Compound & Symmetry & Method & Result \\
\hline
IrLa$_8$Ni$_2$ & No. 12 & r²SCAN & field gradient Vzz (Ni) 5.38 ×10²¹ V/m²; field gradient's asymmetry (Ni) 0.49; quadrupole coupling size (Ni) 21.1 MHz; highest NQR line (Ni) 11.0 MHz \\
Ge$_2$NiPd & No. 26 & r²SCAN & field gradient Vzz (Ni) 0.92 ×10²¹ V/m²; field gradient's asymmetry (Ni) 0.98; quadrupole coupling size (Ni) 3.59 MHz; highest NQR line (Ni) 2.06 MHz; field gradient Vzz (Pd) 2.92 ×10²¹ V/m²; field gradient's asymmetry (Pd) 0.71 \\